Simulation summary

NbRuCoAg in Pmmm, No. 47, Au_Co defect, 1 in 8 by r²SCAN => a-axis lattice constant 3.639 angstrom, b lattice parameter 3.884 angstrom, lattice parameter c 4.181 angstrom, average distance from the impurity site to the 12 nearest atoms 2.824 angstrom, ΔV/V (per-atom volumes) 1.391 %
Y4O in Pm-3m, No. 221, F_O defect, 1 in 8 by r²SCAN => mean density of states in a window of roughly ±0.4 eV centred on E_F 1.170 states/eV per atom
MnP-type VS by LDA => mean density of states in a window of roughly ±0.2 eV centred on E_F 0.952 states/eV per atom
Ta5NbC6 in P-3m1, No. 164, Mo_Nb defect, 1 in 4 by PET-OMAD-S (machine-learned potential) => substitution energy 1.51 eV